aqueous [Ge(H2PO4)(OH)3(H2O)], trigonal bipyramidal, singlet, ligand bound by 1 phosphoryl O, protonated at phosphoryl O ×2; ligand, in any protonation state: phosphate by B3LYP-D4/C-PCM with 12 explicit outer waters → average Ge–O(phosphoryl) bond length 1.928 angstrom, d_avg(Ge–OH) 1.787 angstrom, mean bond length ⟨Ge–Ow⟩ 2.010 angstrom, number of hydrogen bonds donated to outer-sphere water molecules 6, number of hydrogen bonds accepted from outer-sphere water molecules 3